Simulation summary

According to PBEsol, GeSc₂Te₄ in Fmmm, No. 69 has a volume of 28 Å³ per atom.